r2SCAN run on Zr₈Co₂Ni (C2/m) finished: V_zz(Co) = 5.40 ×10²¹ V/m², asymmetry parameter of the electric field gradient at Co = 0.58, absolute value of the nuclear quadrupole coupling constant of cobalt = 54.8 MHz, highest zero-field quadrupole resonance frequency of the Co nuclei = 11.3 MHz, V_zz(Ni) = -2.45 ×10²¹ V/m², asymmetry parameter of the electric field gradient at Ni = 0.64
r2SCAN run on Ca₂Ni₄SnGe₃ (P-4m2) finished: V_zz(Ca) = 0.88 ×10²¹ V/m², asymmetry parameter of the electric field gradient at Ca = 0.28, absolute value of the nuclear quadrupole coupling constant of calcium = 0.870 MHz, highest zero-field quadrupole resonance frequency of the Ca nuclei = 0.185 MHz, V_zz(Sn) = -16.6 ×10²¹ V/m², asymmetry parameter of the electric field gradient at Sn = 0.00